| Compound | Space group | System | Functional | Remark | Result |
|---|---|---|---|---|---|
| CaCo2SiSb | I4mm | -1.2% biaxial strain in the (001) plane | GGA-PBEsol | - | minimum optical phonon frequency ω_min at the Γ point (imaginary modes negative) 152.0 cm⁻¹ |
| AlGa3N2Sb2 | P3m1 | - | GGA-PBEsol | - | minimum optical phonon frequency ω_min at the Γ point (imaginary modes negative) -39.34 cm⁻¹ |
| YMoC2 | P63/mmc | - | GGA-PBEsol | - | minimum optical phonon frequency ω_min at the Γ point (imaginary modes negative) 131.1 cm⁻¹ |
| Cs3RbN6Br2 | P4 | - | GGA-PBEsol | - | minimum optical phonon frequency ω_min at the Γ point (imaginary modes negative) 40.95 cm⁻¹; one-third of the trace of the high-frequency dielectric tensor 2.902; static refractive index n(0) averaged over directions 1.704; optical birefringence (extraordinary minus ordinary) -0.111 |
| Tl3InP2Bi2 | C2 | - | r²SCAN | doubtful: differences from other cells or methods may come from unequal k-meshes, smearings or other settings | minimum optical phonon frequency ω_min at the Γ point (imaginary modes negative) 15.31 cm⁻¹ |
| Mg3TiRh4 | R-3m | - | GGA-PBEsol | - | minimum optical phonon frequency ω_min at the Γ point (imaginary modes negative) 116.7 cm⁻¹; basal-plane resistivity due to electron-phonon scattering at 300 K 6.599 μΩ-cm; phonon-limited resistivity along the c axis at 300 K 7.646 μΩ-cm; electron-phonon coupling parameter 0.157; electron MFP at 300 K 17.12 nm |
| AgAlSiS4 | I-4 | +1% biaxial strain in the (001) plane | N12 | - | minimum optical phonon frequency ω_min at the Γ point (imaginary modes negative) 68.42 cm⁻¹; one-third of the trace of the high-frequency dielectric tensor 4.983; static refractive index n(0) averaged over directions 2.232; optical birefringence (extraordinary minus ordinary) -0.021 |
| MgCu4Al | F-43m | on the lattice of MgCu4In | PET-OMat-S (machine-learned potential) | - | minimum optical phonon frequency ω_min at the Γ point (imaginary modes negative) 67.71 cm⁻¹ |